At the r2SCAN level, Ga₂Pt₂YSr (P3̄m1) shows a formation energy from the elements of -1.05 eV per atom. According to HSE06, ZnAgSbO₄ (I4̄) has a formation energy from the elements of -1.01 eV per atom. At the SOGGA level, CdCuAgGeSe₂S₂ (C2) shows a formation energy from the elements of -0.31 eV per atom. According to SCAN, Zn₂Cd₂STe₃ (P3m1) has a formation energy from the elements of -0.47 eV per atom. According to rSCAN, GaLiSeS (I2₁2₁2₁) has a formation energy from the elements of -1.13 eV per atom. At the LDA level, Al₂In₃P₂As₃ (R3m) (remark: doubtful: it includes the strain energy of another functional's geometry) shows a formation energy from the elements of -0.30 eV per atom. At the r2SCAN+D3(BJ) level, ZrYP₂ (P4/mmm) shows a formation energy from the elements of -1.69 eV per atom. According to HSE06, MgLaAsO (P4/nmm) has a formation energy from the elements of -2.17 eV per atom. At the r2SCAN+SOC level, Ti2PdSi2 (Immm) shows a formation energy from the elements of -0.77 eV per atom. According to r2SCAN, InIrHfMg (F4̄3m) has a formation energy from the elements of -0.53 eV per atom. According to r2SCAN, SnGa₂Ni₂ (P3̄m1) has a formation energy from the elements of -0.24 eV per atom. At the PBEsol level, ordered Cs₂Te₀.₅Se₀.₅ (P4/mmm) shows a formation energy from the elements of -1.06 eV per atom. At the r2SCAN level, SnCuP₂ (I4̄2d) shows a formation energy from the elements of -0.05 eV per atom. According to r2SCAN+D3(BJ), Mo₂ZrSe₈ (P3̄m1) has a formation energy from the elements of -0.37 eV per atom. According to vdW-DF2, TaNiP₂ (P6₃/mmc) has a formation energy from the elements of -0.48 eV per atom. According to r2SCAN+D4, AgSiP (R3m) has a formation energy from the elements of -0.06 eV per atom. At the r2SCAN+rVV10 level, TiHfSe₂Te₂ (P3̄m1) shows a formation energy from the elements of -1.09 eV per atom. According to AM05, AlKSe₂ (R3̄m) (remark: doubtful: it includes the strain energy of another functional's geometry) has a formation energy from the elements of -1.00 eV per atom. According to AM05, Sc3Zn2Ga (P-3m1) has a formation energy from the elements of -0.48 eV per atom. According to revTPSS, Sn2Pb2SSe3 (R3m) has a formation energy from the elements of -0.53 eV per atom. According to HSE06, Nb2Al (P63/mmc) has a formation energy from the elements of -0.27 eV per atom. According to TM, La2Co2NiPtAs4 (C222) (remark: doubtful: it includes the strain energy of another functional's geometry) has a formation energy from the elements of -0.83 eV per atom. According to MS0, Hg₂Mg₂Te₃Se (Fmm2) has a formation energy from the elements of -0.65 eV per atom. At the r2SCAN+D3(BJ) level, RbZnSb (F-43m) shows a formation energy from the elements of -0.10 eV per atom.